At the r2SCAN+rVV10 shifted to the HSE06 gap level, C14H12FNO2 (space group Pc) shows a η_max of an ideal 0.5 μm thick solar cell (direct transitions only) of 0.6 %.

According to r2SCAN with spin–orbit coupling, YCo2Ga (space group Pmma) has a magnetic anisotropy constant K of 0.15 MJ/m³ and an E_MCA of 0.031 meV per magnetic atom.

At the r2SCAN meta-GGA level, Sc12ZnAl3 (space group P4/mmm) shows a Curie temperature of 194 K and a Curie–Weiss temperature of 276 K.

According to r2SCAN with spin–orbit coupling, Ni5Pt2Cu intermetallic (space group I4/mmm) has an orbital moment of Pt for c-axis magnetisation of 0.079 μ_B and a μ_orb of Pt (spins ∥ [110]) of 0.113 μ_B.

According to r2SCAN+rVV10 with HSE06 band edges, a P2_12_12_1 BaGeO3(001)/Fm-3m PbS(100) stack (remark: this method missed its lab check) has an Ec(BaGeO3) - Ec(PbS) of 1.80 eV.

At the r2SCAN meta-GGA level, amorphous Sb56Se44 (remark: a learned potential made the glass) shows a static k value of 31.048.

At the r2SCAN meta-GGA level, BaRh2P2 (space group I4/mmm) shows an αa (300 K) of 17.3 ×10⁻⁶ K⁻¹, an αb (300 K) of 17.3 ×10⁻⁶ K⁻¹ and a linear thermal expansion coefficient along the c axis at 300 K of 4.3 ×10⁻⁶ K⁻¹.

According to r2SCAN with HSE06 band edges, the Al self-interstitial in gallium aluminum phosphide GaAlP2 (space group R3m) (remark: further charges may be stable) has an E(+3/+1) - E_VBM of 0.75 eV and an E_CBM - E(+3/+1) of 1.51 eV.

At the r2SCAN with spin–orbit coupling level, MnCo2ZnN (space group P4/mmm) shows an orbital moment of Mn for c-axis magnetisation of 0.019 μ_B, an orbital moment of Co for c-axis magnetisation of 0.041 μ_B, an orbital moment of Zn for c-axis magnetisation of -0.002 μ_B and an orbital magnetic moment of manganese with spins along the a axis of 0.013 μ_B.

According to r2SCAN meta-GGA, PuNF (space group R-3m) has a Pu–N nearest-neighbor distance of 2.23 Å and a Pu–F nearest-neighbor distance of 2.51 Å.

According to r2SCAN meta-GGA, the 197Au Mössbauer resonance in Ag2Au intermetallic (space group I4/mmm) has a quadrupolar splitting for Au of 0.54 mm/s, an electric field gradient Vzz at Au of 5.06 ×10²¹ V/m² and an EFG asymmetry parameter η at the Au site of 0.00.

At the r2SCAN with HSE06 band edges level, S at the N position in strontium niobium nitride Sr2NbN3 (space group C2/c) (Wyckoff site 8f, x = 0.17, y = 0.34, z = 0.37, optimal growth conditions for forming this defect) shows an E_f(q = +1, EF = E_VBM) of -0.37 eV.

According to r2SCAN+rVV10 with HSE06 band edges, P4/nmm BiOF(001) on P42/mnm MgF2(100) (remark: this method missed its lab check) has an Ec(BiOF) - Ec(MgF2) of -3.04 eV.

At the r2SCAN meta-GGA level, the zirconium cobalt phosphide Zr3CoP2 (space group P2_1/m) shows a PDOS(EF) of zirconium 4d orbitals per eV per atom of Zr of 0.54, a PDOS(EF) of cobalt 3d orbitals per eV per atom of Co of 0.74 and a PDOS(EF) of phosphorus 3p orbitals per eV per atom of P of 0.071.

According to r2SCAN meta-GGA, the 197Au Mössbauer spectrum of Pt2AuGa2 (space group P4/mbm) has a quadrupolar splitting for Au of 0.95 mm/s, an electric field gradient Vzz at Au of 8.98 ×10²¹ V/m² and an EFG asymmetry parameter η at the Au site of 0.00.

According to r2SCAN+rVV10, C11H10AuCl4N (space group P-1) has an Au quadrupolar coupling magnitude of 38.0 MHz and a frequency of the uppermost Au NQR line of 21.6 MHz.